crystal	symmetry	method	result
La2Cu4AgSn3	P-4m2	r²SCAN	interband imaginary permittivity ε″ at 3 eV 11; interband imaginary permittivity ε″ at 5 eV 7.6
Rh5 Sb1 Sc2	Pbam, No. 55	r²SCAN	interband imaginary permittivity ε″ at 0.5 eV 66; interband imaginary permittivity ε″ at 0.75 eV 37; interband imaginary permittivity ε″ at 1 eV 29; interband imaginary permittivity ε″ at 1.25 eV 19; interband imaginary permittivity ε″ at 1.5 eV 26; interband imaginary permittivity ε″ at 2 eV 29
La2 Pd4 Sn3 Y1	P-4m2, No. 115	r²SCAN	interband imaginary permittivity ε″ at 0.5 eV 50; interband imaginary permittivity ε″ at 0.75 eV 47; interband imaginary permittivity ε″ at 1 eV 28; interband imaginary permittivity ε″ at 1.25 eV 22; interband imaginary permittivity ε″ at 1.5 eV 22; interband imaginary permittivity ε″ at 2 eV 12
Au1 Ca1 La1 Si3	Fmmm, No. 69	r²SCAN	interband imaginary permittivity ε″ at 0.5 eV 30; interband imaginary permittivity ε″ at 0.75 eV 18; interband imaginary permittivity ε″ at 1 eV 15; interband imaginary permittivity ε″ at 1.25 eV 12; interband imaginary permittivity ε″ at 1.5 eV 16; interband imaginary permittivity ε″ at 2 eV 15
Cr1 Ti1 V4	P4/mmm, No. 123	r²SCAN	interband imaginary permittivity ε″ at 3 eV 23; interband imaginary permittivity ε″ at 5 eV 8.4
Hf4 Mn3 Ru1	P4/mmm, No. 123	r²SCAN	interband imaginary permittivity ε″ at 3 eV 21; interband imaginary permittivity ε″ at 5 eV 12
Mg6Ir7Al16	Fm-3m	r²SCAN	interband imaginary permittivity ε″ at 3 eV 9.9; interband imaginary permittivity ε″ at 5 eV 8.1
Cr2 Mn1 O8 Sb1	Cmmm, No. 65	r²SCAN+U	interband imaginary permittivity ε″ at 3 eV 3.2; interband imaginary permittivity ε″ at 5 eV 5.2
Mg4RuPtSi2	P-6m2	r²SCAN	interband imaginary permittivity ε″ at 0.5 eV 0.96; interband imaginary permittivity ε″ at 0.75 eV 11; interband imaginary permittivity ε″ at 1 eV 20; interband imaginary permittivity ε″ at 1.25 eV 23; interband imaginary permittivity ε″ at 1.5 eV 18; interband imaginary permittivity ε″ at 2 eV 10
Ni1 Pd2 Sc3	P4/mmm, No. 123	r²SCAN	interband imaginary permittivity ε″ at 3 eV 6.5; interband imaginary permittivity ε″ at 5 eV 13
Cu4 Ga1 Sr2 Zn3	P-4m2, No. 115	r²SCAN	interband imaginary permittivity ε″ at 0.5 eV 101; interband imaginary permittivity ε″ at 0.75 eV 58; interband imaginary permittivity ε″ at 1 eV 41; interband imaginary permittivity ε″ at 1.25 eV 35; interband imaginary permittivity ε″ at 1.5 eV 26; interband imaginary permittivity ε″ at 2 eV 13
Au1 Pd1 Sn2	P-3m1, No. 164	r²SCAN	interband imaginary permittivity ε″ at 0.5 eV 39; interband imaginary permittivity ε″ at 0.75 eV 36; interband imaginary permittivity ε″ at 1 eV 38; interband imaginary permittivity ε″ at 1.25 eV 32; interband imaginary permittivity ε″ at 1.5 eV 29; interband imaginary permittivity ε″ at 2 eV 20
Ga1 Ir4 Sc3	R-3m, No. 166	r²SCAN	interband imaginary permittivity ε″ at 3 eV 9.5; interband imaginary permittivity ε″ at 5 eV 16
Ga1 Pd4	Fdd2, No. 43	r²SCAN	interband imaginary permittivity ε″ at 3 eV 11; interband imaginary permittivity ε″ at 5 eV 6.1
V2InC	R-3m	r²SCAN	interband imaginary permittivity ε″ at 0.5 eV 66; interband imaginary permittivity ε″ at 0.75 eV 37; interband imaginary permittivity ε″ at 1 eV 32; interband imaginary permittivity ε″ at 1.25 eV 24; interband imaginary permittivity ε″ at 1.5 eV 22; interband imaginary permittivity ε″ at 2 eV 24
ZrTi2Ga	P4/mmm	r²SCAN	interband imaginary permittivity ε″ at 0.5 eV 97; interband imaginary permittivity ε″ at 0.75 eV 63; interband imaginary permittivity ε″ at 1 eV 46; interband imaginary permittivity ε″ at 1.25 eV 36; interband imaginary permittivity ε″ at 1.5 eV 26; interband imaginary permittivity ε″ at 2 eV 24
B1 Co2 Ni1 Sc1	P4/mmm, No. 123	r²SCAN	interband imaginary permittivity ε″ at 3 eV 13; interband imaginary permittivity ε″ at 5 eV 7.8
Au9 Bi1 Sr2	R-3m, No. 166	r²SCAN	interband imaginary permittivity ε″ at 0.5 eV 48; interband imaginary permittivity ε″ at 0.75 eV 38; interband imaginary permittivity ε″ at 1 eV 34; interband imaginary permittivity ε″ at 1.25 eV 44; interband imaginary permittivity ε″ at 1.5 eV 32; interband imaginary permittivity ε″ at 2 eV 19
Ag2 Ga3 Zn3	C2/m, No. 12	r²SCAN	interband imaginary permittivity ε″ at 0.5 eV 138; interband imaginary permittivity ε″ at 0.75 eV 69; interband imaginary permittivity ε″ at 1 eV 42; interband imaginary permittivity ε″ at 1.25 eV 33; interband imaginary permittivity ε″ at 1.5 eV 37; interband imaginary permittivity ε″ at 2 eV 33
Ge1 Si2 Ti3 Zr3	P-62m, No. 189	r²SCAN	interband imaginary permittivity ε″ at 0.5 eV 48; interband imaginary permittivity ε″ at 0.75 eV 26; interband imaginary permittivity ε″ at 1 eV 27; interband imaginary permittivity ε″ at 1.25 eV 36; interband imaginary permittivity ε″ at 1.5 eV 37; interband imaginary permittivity ε″ at 2 eV 16
Pd4 Sn3	I4/mmm, No. 139	r²SCAN	interband imaginary permittivity ε″ at 3 eV 8.7; interband imaginary permittivity ε″ at 5 eV 9.3
Ag1 La2 Pt1	P4/mmm, No. 123	r²SCAN	interband imaginary permittivity ε″ at 0.5 eV 36; interband imaginary permittivity ε″ at 0.75 eV 21; interband imaginary permittivity ε″ at 1 eV 13; interband imaginary permittivity ε″ at 1.25 eV 11; interband imaginary permittivity ε″ at 1.5 eV 9.6; interband imaginary permittivity ε″ at 2 eV 15
ordered Sr0.5Ca0.5YSe2	P2/m, No. 10	r²SCAN+rVV10	interband imaginary permittivity ε″ at 0.5 eV 0.67; interband imaginary permittivity ε″ at 0.75 eV 0.48; interband imaginary permittivity ε″ at 1 eV 8.1; interband imaginary permittivity ε″ at 1.25 eV 3.8; interband imaginary permittivity ε″ at 1.5 eV 1.9; interband imaginary permittivity ε″ at 2 eV 1.1
Bi2 Pd3 Se1	C2/c, No. 15	r²SCAN	interband imaginary permittivity ε″ at 3 eV 13; interband imaginary permittivity ε″ at 5 eV 6.4